Computed values

La3Al4Ge4 (C2/m, No. 12)
functional: r2SCAN
ε2^inter(0.5 eV): 79
ε2^inter(0.75 eV): 57
ε2^inter(1 eV): 42
ε2^inter(1.25 eV): 34
ε2^inter(1.5 eV): 29
ε2^inter(2 eV): 17

Ca2Au3ZnAl4 (P-4m2)
functional: r2SCAN
ε2^inter(3 eV): 7.2
ε2^inter(5 eV): 5.4

Nb2Se3 (P3m1, No. 156)
functional: r2SCAN+rVV10
ε2^inter(0.5 eV): 54
ε2^inter(0.75 eV): 17
ε2^inter(1 eV): 11
ε2^inter(1.25 eV): 8.7
ε2^inter(1.5 eV): 9.7
ε2^inter(2 eV): 11

Ta2NbAl2 (P4/mbm, No. 127)
functional: r2SCAN
ε2^inter(0.5 eV): 48
ε2^inter(0.75 eV): 42
ε2^inter(1 eV): 31
ε2^inter(1.25 eV): 27
ε2^inter(1.5 eV): 23
ε2^inter(2 eV): 17

VMnFe (P3m1)
functional: r2SCAN
ε2^inter(0.5 eV): 67
ε2^inter(0.75 eV): 43
ε2^inter(1 eV): 28
ε2^inter(1.25 eV): 31
ε2^inter(1.5 eV): 33
ε2^inter(2 eV): 27

Ca3Pd7Au2 (R-3m, No. 166)
functional: r2SCAN
ε2^inter(0.5 eV): 39
ε2^inter(0.75 eV): 32
ε2^inter(1 eV): 42
ε2^inter(1.25 eV): 42
ε2^inter(1.5 eV): 32
ε2^inter(2 eV): 19

Ba3Pt8In (R3m, No. 160)
functional: r2SCAN
ε2^inter(0.5 eV): 40
ε2^inter(0.75 eV): 27
ε2^inter(1 eV): 20
ε2^inter(1.25 eV): 20
ε2^inter(1.5 eV): 27
ε2^inter(2 eV): 26

ScPd2Zn3 (P6/mmm, No. 191)
functional: r2SCAN
ε2^inter(3 eV): 13
ε2^inter(5 eV): 4.4

Hf2TiN3 (I4/mmm, No. 139)
functional: r2SCAN
ε2^inter(3 eV): 2.8
ε2^inter(5 eV): 4.0

Ti5Sb3S (P6_3/mcm, No. 193)
functional: r2SCAN
ε2^inter(0.5 eV): 68
ε2^inter(0.75 eV): 53
ε2^inter(1 eV): 44
ε2^inter(1.25 eV): 28
ε2^inter(1.5 eV): 22
ε2^inter(2 eV): 17

Ac2PtZn3 (Pmm2, No. 25)
functional: r2SCAN
ε2^inter(3 eV): 6.9
ε2^inter(5 eV): 4.5

ScNiZnAl (F-43m, No. 216)
functional: r2SCAN
ε2^inter(0.5 eV): 5.0
ε2^inter(0.75 eV): 30
ε2^inter(1 eV): 44
ε2^inter(1.25 eV): 36
ε2^inter(1.5 eV): 27
ε2^inter(2 eV): 14

La3Pt4As4 (Immm, No. 71)
functional: r2SCAN
ε2^inter(3 eV): 12
ε2^inter(5 eV): 8.8

ZrNi6In (P4/mmm, No. 123)
functional: r2SCAN
ε2^inter(3 eV): 15
ε2^inter(5 eV): 6.8

BaCuAl (Pnma, No. 62)
functional: r2SCAN
ε2^inter(0.5 eV): 37
ε2^inter(0.75 eV): 37
ε2^inter(1 eV): 34
ε2^inter(1.25 eV): 32
ε2^inter(1.5 eV): 29
ε2^inter(2 eV): 23

Ru2HfAl (P4/mmm)
functional: r2SCAN
ε2^inter(0.5 eV): 35
ε2^inter(0.75 eV): 16
ε2^inter(1 eV): 5.7
ε2^inter(1.25 eV): 9.4
ε2^inter(1.5 eV): 11
ε2^inter(2 eV): 10

NaEuPd4 (F-43m, No. 216)
functional: r2SCAN
ε2^inter(3 eV): 8.4
ε2^inter(5 eV): 5.0

CsCl-type PdAl
functional: r2SCAN
ε2^inter(0.5 eV): 1.9
ε2^inter(0.75 eV): 0.57
ε2^inter(1 eV): 0.32
ε2^inter(1.25 eV): 0.22
ε2^inter(1.5 eV): 0.18
ε2^inter(2 eV): 0.43

DyNi2P2 (I4/mmm)
functional: r2SCAN
ε2^inter(3 eV): 12
ε2^inter(5 eV): 7.6

Zr2Ir5AlB2 (P4/mbm)
functional: r2SCAN
ε2^inter(0.5 eV): 27
ε2^inter(0.75 eV): 28
ε2^inter(1 eV): 16
ε2^inter(1.25 eV): 13
ε2^inter(1.5 eV): 12
ε2^inter(2 eV): 16

Y2Pt6Ga (C2/m, No. 12)
functional: r2SCAN
ε2^inter(3 eV): 14
ε2^inter(5 eV): 7.3

Sc2SiP (Cmcm, No. 63)
functional: r2SCAN
ε2^inter(3 eV): 14
ε2^inter(5 eV): 9.0

Y4PdPS2 (P2/m)
functional: r2SCAN
ε2^inter(3 eV): 7.0
ε2^inter(5 eV): 7.1

UOTe (P4/nmm, No. 129)
functional: r2SCAN
ε2^inter(3 eV): 9.5
ε2^inter(5 eV): 6.7